Simulation summary

Bi2 Cl8 K1 (Cmmm)
functional: r²SCAN+rVV10
mean Bader charge (K): 0.91 e
mean Bader charge (Bi): 1.80 e
mean Bader charge (Cl): -0.56 e

Bi1 Cr1 Ga2 O6 (C2/c)
functional: r²SCAN+U
mean Bader charge (Bi): 1.91 e
mean Bader charge (Ga): 1.94 e
mean Bader charge (Cr): 1.93 e
mean Bader charge (O): -1.28 e

FeRhAu2 (P4mm)
functional: r²SCAN
mean Bader charge (Fe): 0.77 e
mean Bader charge (Rh): -0.31 e
mean Bader charge (Au): -0.23 e

SmPd2Al3 (P6/mmm)
functional: r²SCAN
mean Bader charge (Sm): 1.56 e
mean Bader charge (Pd): -2.24 e
mean Bader charge (Al): 0.97 e

Ag2 Ca6 Mg1 (Immm)
functional: r²SCAN
mean Bader charge (Ca): 1.14 e
mean Bader charge (Mg): -2.15 e
mean Bader charge (Ag): -2.33 e

Ag9 Au2 Ba3 (Immm)
functional: r²SCAN
mean Bader charge (Ba): 1.29 e
mean Bader charge (Ag): -0.28 e
mean Bader charge (Au): -0.66 e

Cu1 La3 Ru2 (P4/mmm)
functional: r²SCAN
mean Bader charge (La): 1.20 e
mean Bader charge (Ru): -1.35 e
mean Bader charge (Cu): -0.89 e

Ag1 Ca2 S4 Y1 (P2/m)
functional: r²SCAN
mean Bader charge (Ag): 0.48 e
mean Bader charge (Ca): 1.51 e
mean Bader charge (Y): 2.05 e
mean Bader charge (S): -1.39 e

B1 Mn3 (Cmcm)
functional: r²SCAN
mean Bader charge (Mn): 0.38 e
mean Bader charge (B): -1.13 e

C₁₃H₁₇BO₃ (P-1)
functional: r²SCAN+rVV10
mean Bader charge (C): 0.08 e
mean Bader charge (H): 0.04 e
mean Bader charge (B): 2.28 e
mean Bader charge (O): -1.29 e

Cl6 K1 La1 Rb2 (P2₁/c)
functional: r²SCAN+rVV10
mean Bader charge (Rb): 0.87 e
mean Bader charge (K): 0.86 e
mean Bader charge (La): 2.11 e
mean Bader charge (Cl): -0.79 e

Ga1 Se4 Y5 (I4/m)
functional: r²SCAN
mean Bader charge (Y): 1.71 e
mean Bader charge (Ga): -2.21 e
mean Bader charge (Se): -1.58 e

Bi4Po2O9Br2 (P4mm)
functional: r²SCAN+rVV10
mean Bader charge (Bi): 1.96 e
mean Bader charge (Po): 2.33 e
mean Bader charge (O): -1.23 e
mean Bader charge (Br): -0.72 e

Fe2 Pd1 Pt9 (P4/mmm)
functional: r²SCAN
mean Bader charge (Fe): 1.05 e
mean Bader charge (Pd): 0.15 e
mean Bader charge (Pt): -0.25 e

Au2 Ce1 Cs2 Se4 (C2/m)
functional: r²SCAN+rVV10
mean Bader charge (Cs): 0.77 e
mean Bader charge (Ce): 1.83 e
mean Bader charge (Au): -0.10 e
mean Bader charge (Se): -0.79 e

C₆H₁₀BaNiO₁₁ (Cc)
functional: r²SCAN+U+rVV10
mean Bader charge (Ba): 1.70 e
mean Bader charge (Ni): 1.40 e
mean Bader charge (H): 0.41 e
mean Bader charge (C): 1.14 e
mean Bader charge (O): -1.28 e